First-principles data

Crystal & Symmetry & System & Functional & Remark & Result \\
\hline
BaSr2Sn3O6 & C2 & -2.4% biaxial strain in the (001) plane & PET-OMat-S (machine-learned potential) & - & volume 18 Å³ per atom \\
cubic perovskite lanthanum aluminate & - & uniaxially strained by -1.5% along [110] & GGA-PBE & - & energy relative to the unstrained cell 2.765 meV/atom; uniaxial stress, positive in tension -5.145 GPa \\
Y$_2$AlN$_3$ & C2/m, #12 & - & PET-OMat-S (machine-learned potential) & - & volume 13 Å³ per atom \\
EuGa$_3$Al & I4mm, #107 & - & GGA-PBE & - & lattice constant a 4.432 Å; lattice constant c 10.64 Å; density 6.163 g/cm³; mean distance to the nearest neighbour 2.716 Å; shortest distance from Al to its first shell of neighbours 2.500 Å; longest distance from Al to its first shell of neighbours 2.615 Å \\
W$_4$Mo$_3$ & C2/m, #12 & +1.5% strain along the [001] axis, no transverse cell relaxation & GGA-PBE & - & density of states within about 0.2 eV of the Fermi level 0.533 states/eV per atom \\
KLaFeTaO$_6$ & F-43m, #216 & - & GGA-PBEsol & - & volume 12 Å³ per atom \\
Pt3S4Se2 & P-3m1 & -1.5% biaxial strain in the (0001) plane & rVV10 & - & energy relative to the unstrained cell 5.021 meV/atom; mean in-plane stress, positive in tension -2.657 GPa \\
Pb$_3$ZnS$_4$ & R-3m, #166 & external pressure of 1 GPa & PBE+D3 & - & volume 23 Å³ per atom \\
ordered AlSe$_{0.5}$S$_{0.5}$ & P2$_1$/m, #11 & - & PBE+D2 & doubtful: it includes the strain energy of another functional's geometry & formation energy -0.7 eV per atom \\
dhcp Al & P63/mmc & - & GGA-PBE & doubtful & density of states at the Fermi level 0.391 states/eV per atom; mean Fermi velocity 11.81 10⁵ m/s \\
ordered In$_{0.5}$Al$_{0.5}$N & P3m1, #156 & uniaxially strained by +1.5% along [0001] & MACE-MPA-0 (machine-learned potential) & - & volume 13 Å³ per atom \\
Co$_2$GeS$_2$Se & P2$_1$, #4 & (010) biaxial strain, ε$_∥$ = +2.4%, ε$_⊥$ = 0 & PET-OMat-S (machine-learned potential) & - & energy relative to the unstrained cell 16.21 meV/atom; mean in-plane stress, positive in tension 6.964 GPa \\
trimolybdenum phosphide (Mo$_3$P) & I-42m, #121 & - & GGA-PBEsol & - & formation energy -0.4 eV per atom \\
ferroelectric cesium dihydrogen phosphate & - & -1.6% isotropic strain within the (001) plane & r²SCAN & - & computed smallest direct gap 6.170 eV \\
Al$_4$Zr$_2$C$_5$ & R-3m, #166 & +1.5% isotropic strain within the (0001) plane & WC & - & density of states within about 0.4 eV of the Fermi level 0.172 states/eV per atom \\
ordered WSe$_{0.5}$Te$_{1.5}$ & - & isolated sheet, uniaxially strained in-plane by +1.5%, normal to a shortest lattice vector & HSE06@PBE & doubtful & ionization energy 4.8 eV \\
LaMnZn2 & P4/mmm & - & GGA-PBEsol & - & density of states within about 0.2 eV of the Fermi level 0.775 states/eV per atom; spin polarisation near the Fermi level -10.05 %; largest spin moment on one atom 3.328 μB \\
BaRh$_2$P$_2$ & I4/mmm, #139 & - & revPBE & - & density of states within about 0.2 eV of the Fermi level 0.762 states/eV per atom \\
face-centered cubic platinum & - & - & AM05 & - & density of states within about 0.2 eV of the Fermi level 1.790 states/eV per atom; mean Fermi velocity 4.293 10⁵ m/s \\
hexagonal boron nitride & - & uniaxially strained by -1.5% along [1-100] & rVV10 & - & mean transverse strain 0.113 % \\
Ge$_3$SiC & R3m, #160 & uniaxially strained by -3% along [0001] & GGA-PBEsol & - & mean transverse strain 0.657 % \\
TaSbSe$_5$ & Cmmm, #65 & external pressure of 20 GPa & LDA & - & density of states within about 0.4 eV of the Fermi level 0.643 states/eV per atom \\
AlCd$_2$InO$_5$ & P6$_3$/mmc, #194 & - & GGA-PBEsol & without LO-TO splitting & highest zone-center phonon 696 cm⁻¹ \\
KLiTaNbS6 & R3 & - & GGA-PBEsol & - & volume 21 Å³ per atom \\